Simulation summary

Q: What does PBEsol on r2SCAN+rVV10 geometries give for Na-substituted BaZrO3 perovskite (2 Na replacing Ba, 1 O vacancy, 8-f.u. cell) (lowest-energy configuration found, zero stress, Pmm2, pseudocubic axes a ≤ b ≤ c) (remark: not checked against measurements)?
A: The mean Zr Born charge Z* parallel to a is 6.01 e, the average Born effective charge of Zr along the b axis is 6.05 e, the Born effective charge along c averaged over all Zr ions is 5.54 e, the mean O Born charge Z* parallel to a is -2.87 e, the average Born effective charge of O along the b axis is -2.90 e and the Born effective charge along c averaged over all O ions is -2.75 e.

Q: What does ωB97X-D3(BJ) give for the reactant complex of the gas-phase protolysis AlH(CH3)2 + PH3 → AlH(CH3)(PH2) + CH4 (singlet)?
A: The Al–C distance (bond broken in the reaction) is 1.97 Å, the Al-C Mayer bond order (bond broken by the reaction) is 1.04, the H–P distance (bond broken in the reaction) is 1.41 Å, the H-P Mayer bond order (bond broken by the reaction) is 0.96, the Al–P separation for the bond created by the reaction is 2.54 Å and the bond order (Mayer) of the Al–P bond formed on going from reactants to products is 0.42.